Compound & Space group & Method & Result \\
\hline
La2Pd2Pt4P & I4/mmm & r²SCAN & bulk resistivity times mean free path along the axis where the product is largest 51.7 ×10⁻¹⁶ Ω m² \\
Mg4Co2In5 & P2/m & r²SCAN & average Bader charge of Mg 1.54 e; average Bader charge of Co -1.33 e; average Bader charge of In -0.69 e \\
cubic O$_7$P$_2$Ti & Pa$\bar{3}$ & r²SCAN & stiffness matrix element C$_{11}$ 249 GPa; stiffness matrix element C$_{12}$ 77.7 GPa; stiffness matrix element C$_{44}$ 44.4 GPa \\
Ba$_2$O$_{15}$P$_5$Rb & Pc & r²SCAN & stiffness matrix element C$_{44}$ 22.9 GPa; stiffness matrix element C$_{55}$ 24.3 GPa; stiffness matrix element C$_{66}$ 23.1 GPa; stiffness matrix element C$_{15}$ 2.5 GPa; stiffness matrix element C$_{25}$ 1.0 GPa; stiffness matrix element C$_{35}$ 6.4 GPa \\
CaI$_6$MnRb$_2$ & R$\bar{3}$ & r2SCAN+U+rVV10 shifted to the HSE06 gap & n$_∞$ 1.93; high-frequency relative permittivity 3.72; refractive index at a wavelength of 589 nm 1.99; long-wavelength Δn 0.010; birefringence at a wavelength of 589 nm 0.010; Abbe number V$_d$ 21 \\
C$_6$H$_8$Cl$_2$N$_2$O$_2$Zn & Pc & r2SCAN+rVV10 & electron occupation of the 2p subshell per nitrogen atom 3.0; band center ε_2p − E$_{VBM}$ of occupied N states -5.63 eV; electron occupation of the 1s subshell per hydrogen atom 0.6; band center ε_1s − E$_{VBM}$ of occupied H states -5.46 eV; electron occupation of the 3d subshell per zinc atom 10; band center ε_3d − E$_{VBM}$ of occupied Zn states -4.43 eV \\
Cu$_3$O$_{16}$P$_4$Sb & Pm & r²SCAN & m$_h$* along a 1.6 m₀ \\
Ga$_2$HfNi$_3$ & P6$_3$/mmc & r²SCAN & electron occupation of the 4p subshell per gallium atom 2.5; Ga 4p-band center vs. E$_F$ (occupied states) -3.88 eV \\
Ir$_2$Pt$_3$Rh$_3$ & Immm & r²SCAN & L* value 91; a* 0.00; CIELAB b* (+ yellow, − blue) 2; CIELAB chroma C* 2 \\
Ca$_2$FeO$_6$V & P2$_1$/c & r2SCAN+U & largest on-site spin moment (sphere-integrated) 3.95 μB; stabilization energy of the best altermagnetic state over the best competing magnetic state -21 meV per magnetic atom \\
AlFe$_9$La$_2$ & Cmmm & r²SCAN & μ_0M_s 1.27 T; spin polarization at the Fermi level -65 % \\
CoFe$_2$O$_{24}$P$_6$V$_3$ & P1 & r2SCAN+U & atomic volume 12.0 Å^3/atom \\
Rh$_2$SbSc & I4/mmm & r²SCAN & density of states at the Fermi level 0.37 per eV per atom \\
NbS$_2$ & Cmcm & r2SCAN+rVV10 & magnetic moment per atom 0.00 Bohr magnetons per atom \\
CuGaNb & P2$_1$/m & r²SCAN & interband part of Im ε(ω) at a photon energy of 3 eV 20; interband part of Im ε(ω) at a photon energy of 5 eV 9.9 \\
Er3Si3O10F & P21/c & r2SCAN shifted to the HSE06 gap & n$_∞$ 1.72; high-frequency relative permittivity 2.94; refractive index at a wavelength of 589 nm 1.73; long-wavelength Δn 0.030; birefringence at a wavelength of 589 nm 0.031; Abbe number V$_d$ 71 \\
PtRhZn$_6$ & Pmm2 & r²SCAN & width of the energy range where the principal components of Re ε differ in sign 0.00 eV; average imaginary part of the interband relative permittivity (800–2500 nm) 32 \\
Br$_8$Cs$_2$Mn$_3$ & C2/m & r2SCAN+U+rVV10 & energy above the hull (EAH) 72 meV per atom; crystal density 3.91 g/cm^3 \\
LaSc4 & I4/m & r²SCAN & modulus of elasticity in shear 17.4 GPa; E 46.2 GPa; Poisson's ratio (μ) 0.33; crystal density 3.91 g/cm^3; bulk modulus under hydrostatic loading 45.1 GPa; universal elastic anisotropy (A$_U$) 14 \\
PbCd(BO3)2 & R-3 & r²SCAN & magnitude of C$_Q$(B) 2.64 MHz; highest B NQR frequency 1.32 MHz; EFG tensor eigenvalue V$_{zz}$ for O -8.81 ×10²¹ V/m²; EFG asymmetry (O) 0.64; magnitude of C$_Q$(O) 5.45 MHz; highest O NQR frequency 1.53 MHz \\
B$_2$In$_5$Ir$_6$ & P$\bar{6}$2m & r²SCAN & Ir 5d partial density of states at the Fermi level per eV per Ir atom 0.84; In 5s partial density of states at the Fermi level per eV per In atom 0.051; In 5p partial density of states at the Fermi level per eV per In atom 0.19; B 2p partial density of states at the Fermi level per eV per B atom 0.19 \\
CrLuO$_6$Po & P$\bar{3}$1c & r²SCAN & magnetic moment per atom 0.00 Bohr magnetons per atom \\
InGeTe3 & P-31m & r2SCAN+rVV10 & electron effective mass 0.39 m₀ \\
Rb$_8$CmO$_6$ & P$\bar{1}$ & r2SCAN+rVV10 & d$_{NN}$(Cm–O) 2.15 Å; first-neighbor distance r(Rb–O) 2.56 Å \\
Si$_{11}$Yb$_8$ & Imm2 & r²SCAN & modulus of elasticity in shear 51.3 GPa; E 122 GPa; Poisson's ratio (μ) 0.19; crystal density 7.25 g/cm^3; bulk modulus under hydrostatic loading 66.3 GPa; universal elastic anisotropy (A$_U$) 0.22 \\
Cu$_2$Mg$_4$Zn & R$\bar{3}$m & r²SCAN & width of the energy range where the principal components of Re ε differ in sign 0.00 eV; average imaginary part of the interband relative permittivity (800–2500 nm) 40 \\
NiSi$_3$Sm & Cmmm & r²SCAN & EFG tensor eigenvalue V$_{zz}$ for Ni -2.97 ×10²¹ V/m²; EFG asymmetry (Ni) 0.23; magnitude of C$_Q$(Ni) 11.6 MHz; highest Ni NQR frequency 5.87 MHz \\
CrSi$_2$Zr & Pbam & r²SCAN & stiffness matrix element C$_{44}$ 119 GPa; stiffness matrix element C$_{55}$ 120 GPa; stiffness matrix element C$_{66}$ 103 GPa \\
Y3IrAu2Zn3 & P-62m & r²SCAN & EFG tensor eigenvalue V$_{zz}$ for Y 1.81 ×10²¹ V/m²; EFG asymmetry (Y) 0.41; EFG tensor eigenvalue V$_{zz}$ for Zn 3.83 ×10²¹ V/m²; EFG asymmetry (Zn) 0.34; magnitude of C$_Q$(Zn) 11.3 MHz; highest Zn NQR frequency 3.32 MHz \\
La6FeIn2 & I4/mmm & r²SCAN & bulk modulus K 35 GPa \\
AmCl$_6$Cs$_2$K & Fm$\bar{3}$m & r2SCAN+rVV10 & calculated E$_g$ 0.66 eV \\
Y5Ni2In & I4/mcm & r²SCAN & magnitude of C$_Q$(In) 125 MHz; highest In NQR frequency 20.9 MHz \\